DFT results

Q: What does r²SCAN+D3(BJ)-ATM give for Ca3Pt4Zn [I4/mmm]?
A: The density of states within about 0.2 eV of the Fermi energy is 0.297 states/eV per atom.

Task: estimate the r2SCAN result for Cd2Pd6V3Zn [Cmmm] (remark: doubtful: the cells may be in different spin or electronic states, so their differences needn't come from the stated change).
Answer: formation energy from the elements -0.32 eV atom⁻¹

Q: What does PBEsol give for Br5FrK4 [Immm]?
A: The minimum optical phonon frequency ω_min at the Γ point (imaginary modes negative) is 23.38 cm⁻¹, the average high-frequency dielectric constant is 2.656 and the zero-frequency electronic refractive index (directional average) is 1.630.

Task: estimate the GW (G0W0@HSE06) result for RbLiCdS2 [I-4m2].
Answer: calculated VBM–CBM gap 3.75 eV

Q: What does sX-LDA give for ordered Mg0.75Cd0.25O [Pmm2] (cell parameters taken from Mg3ZnO4)?
A: The calculated Eg (direct) is 3.912 eV.

Task: estimate the PBEsol result for Be3CdS4 [R3m] (P = 0.5 GPa).
Answer: calculated Eg (direct) 1.982 eV

Q: What does PET-OMAD-S (machine-learned potential) give for TiW [P4/nmm]?
A: The bulk modulus B is 162 GPa.

Q: What does PBEsol give for Ge3SSe2 [C2/c]?
A: The cell volume per atom is 20.7 Å³ per atom.

Task: estimate the TPSS result for Cr2PdNi3P3 [Amm2] (remark: doubtful: it includes the strain energy of another functional's geometry).
Answer: energy of mixing ΔE_mix (reference states: PdNiP and CrNiP, both in space group P-62m) -14.63 meV/atom

Q: What does vdW-DF3-opt1 give for AsCd2Ge2P3 [C2]?
A: The effective mass of electrons is 0.04 m₀.

Task: estimate the r2SCAN result for N2SrTi [P4/nmm].
Answer: cell volume per atom 14.6 Å³ per atom

Q: What does r2SCAN give for stannite Cu2GeHgS4 (-2.25% strain along [110], no Poisson relaxation) (remark: without LO-TO splitting)?
A: The highest phonon wavenumber at q = 0 (without LO–TO splitting) is 386 cm⁻¹.

Task: estimate the AM05 result for MnNi5 [Cmmm].
Answer: net spin moment 0.99 Bohr magnetons per atom

As measured, VN (Fm-3m) has a formation enthalpy of -217.1 kJ/mol (298.15 K).
Q: What does r2SCAN give for VN [P-62m]?
A: The formation energy from the elements is -1.19 eV atom⁻¹.

Q: What does LDA give for Al3N2P [P3m1] (+1.5% shear strain between [0001] and [11-20])?
A: The calculated VBM–CBM gap is 0.00 eV.

Task: estimate the HSE06 result for Br2Cl4HfRb2 [I4/mmm].
Answer: formation energy from the elements -2.05 eV atom⁻¹

Q: What does PET-OMat-S (machine-learned potential) give for InRh2Y2 [Immm]?
A: The formation energy from the elements is -0.78 eV atom⁻¹.

Q: What does HSE06 give for Ga2Li2SeTe3 [C2]?
A: The calculated Eg (direct) is 2.629 eV.

Q: What does SevenNet-0 (machine-learned potential) give for Co2Sn2Ge [P-3m1] (on the lattice of Co2Al2Ge) (remark: without LO-TO splitting)?
A: The highest phonon wavenumber at q = 0 (without LO–TO splitting) is 364 cm⁻¹.

Task: estimate the MACE-MPA-0 (machine-learned potential) result for CN3Ta4 [P2/m].
Answer: minimum optical phonon frequency ω_min at the Γ point (imaginary modes negative) 102.7 cm⁻¹

Task: estimate the PBEsol result for KNbSe3 [R-3] (remark: doubtful).
Answer: low-frequency dielectric constant 15.8

Q: What does LDA give for LiPtTiTl [F-43m]?
A: The cell volume per atom is 15.5 Å³ per atom.

Task: estimate the PBEsol result for CaIn2SnO6 [R3] (at 12 GPa).
Answer: calculated Eg (direct) 2.250 eV

Task: estimate the PBEsol result for Be2CdS5Zn2 [R3m] (P = 8 GPa) (remark: without LO-TO splitting).
Answer: highest phonon wavenumber at q = 0 (without LO–TO splitting) 673 cm⁻¹

In the lab, unstrained La2O3 (P-3m1) shows a refractive index of 1.89 (at 2000 nm).
Q: What does HSE06+BSE give for hexagonal La2O3 [P-3m1] (+2% strain applied along the [1-100] axis) (remark: doubtful)?
A: The exciton binding energy (lowest direct state) is 0.492 eV and the real part of the complex refractive index at 589 nm with excitonic effects is 2.209.

Q: What does HSE06 give for B2InLuO6 [R-3]?
A: The effective mass of electrons is 0.55 m₀.

Q: What does PET-OMat-S (machine-learned potential) give for Li2Se2SnTe2Zn [C2]?
A: The cell volume per atom is 28.3 Å³ per atom.

Task: estimate the r2SCAN result for Sc2RuFe [P4/mmm] (remark: doubtful).
Answer: second-order elastic constant C33 189.6 GPa, second-order elastic constant C44 25.62 GPa, ν_VRH 0.326, longitudinal sound velocity vl (polycrystalline) 5.105 km s⁻¹, polycrystalline transverse sound velocity 2.593 km s⁻¹ and Debye temperature ΘD from the average sound velocity 338.4 K

Task: estimate the HSE06 result for Cd2HgS2Te [Imm2].
Answer: effective mass of electrons 0.09 m₀

Q: What does r2SCAN give for Mg2Pt3Zr [P4/mmm]?
A: The formation energy from the elements is -0.95 eV atom⁻¹.

Q: What does PBEsol give for AuCa2 [I4/mmm] (cell parameters taken from Ca2Rh)?
A: The average electron speed at the Fermi level is 5.141 10⁵ m/s, the ħω_p (directional average) is 5.226 eV, the intraband plasma energy for polarisation parallel to the basal plane is 5.200 eV, the c-axis Drude plasma frequency is 5.280 eV, the ρ0λ averaged over transport directions is 12.22 10⁻¹⁶ Ω m² and the product of resistivity and electron mean free path in the ab plane is 12.29 10⁻¹⁶ Ω m².

Task: estimate the r2SCAN result for InAl3Sb4 [P-43m].
Answer: lattice constant a 6.272 angstrom, volumetric mass density 4.595 g/cm³, average nearest-neighbor distance 2.702 angstrom, shortest In–neighbor distance in the first coordination shell 2.805 angstrom and longest In–neighbour distance in the first coordination sphere 2.805 angstrom